| Formula | Symmetry | Functional | Remark | Result |
|---|---|---|---|---|
| AlSnSe | R-3m | HSE06 + SOC | - | undoped Seebeck coefficient with scattering by density of states (300 K) 38 μV/K |
| Ca2Ga2Se2S3 | P-3m1 | HSE06 + SOC | - | undoped Seebeck coefficient with scattering by density of states (900 K) -1045 μV/K |
| CdBeTe2 | Pmn2_1 | HSE06 + SOC | - | undoped Seebeck coefficient with scattering by density of states (900 K) -343 μV/K |
| Ba2LaSnS5 | Cmc21 | r2SCAN + SOC | The undoped crystal's own electrons and holes change the coefficient by 10 μV/K or more up to 10²¹ per cm³ at 300 K, up to 10²¹ at 600 K and up to 10²¹ at 900 K, and the second set's often at heavier doping and lower temperature too. Those values, of which some even have their sign reversed, hang on the overlap, and on giving electrons and holes the same relaxation time. r2SCAN can close a real gap. HSE06 gives these bands no gap | undoped Seebeck coefficient with scattering by density of states (300 K) 4 μV/K |